Calculated properties

tetragonal TaGaAs(001) surface (P4/nmm, no. 129) by PBEsol -> work function 4.9 eV
rhombohedral Li3CdAsSe(0001) surface (R-3m, no. 166) by r²SCAN+rVV10 -> ionization energy 3.4 eV
Ti3N2 (Cmcm) by r2SCAN -> volume 11 Å³/atom
vaterite calcium carbonate (C2/c, no. 15) by r2SCAN -> net moment 0.0 μB/atom
Heusler Ru2TiGa (Fm-3m) by r2SCAN -> density 9.54 g/cm³, energy above competing phases -15 meV/atom, cohesive energy 5.71 eV/atom, states at Fermi level 0.79 per eV per atom
chalcopyrite ZGP, Li-for-Zn substitution (Li_Zn) by derived from HSE06 and from a hydrogen-like model (on r²SCAN's band mass) -> distance of the dopant's acceptor level from the nearer band edge 0.03 eV
triclinic La9Ta2PoO21 (P1, no. 1) by r²SCANh -> calculated band gap 3.4 eV
hexagonal SrIn2P2 (P63/mmc, no. 194) by r²SCAN+rVV10 (remark: without LO-TO splitting) -> top optical phonon 288 cm-1
monoclinic Sr2ScRhO6 (P21/c, no. 14) by r2SCAN -> density 5.52 g/cm³, energy above competing phases -67 meV/atom, cohesive energy 5.60 eV/atom, states at Fermi level 0.32 per eV per atom
monoclinic Ta5NbC6 (C2/m, no. 12) by r2SCAN -> volume 11 Å³/atom
rhombohedral LaAg3Sb2S6(10-11) surface (R3, no. 146) by r²SCAN+rVV10 (remark: may be polar) -> surface energy 0.6 J/m2
orthorhombic Mn3N (Cmmm, no. 65) by r2SCAN -> energy of formation -0.4 eV/atom; vs experiment: Mn3N (phase not stated): formation enthalpy = -31.2 kcal/mol (298 K)
tetragonal HfTaCuGeSi2S (P4/nmm, no. 129) by r2SCAN -> volume 15 Å³/atom
monoclinic YV3O6 (C2/m, no. 12), He interstitial (He_i) by r2SCAN -> binding energy of one added He atom -0.51 eV, volume that one added He atom takes up 2.4 Å³, change of the cell's net moment with one He atom added 0.00 μB
trigonal Ca3Al7Si5 (P31m, no. 157) by r2SCAN -> volume 22 Å³/atom
Sn5Se9 (R-3m) by HSE06 -> calculated least direct gap 0.21 eV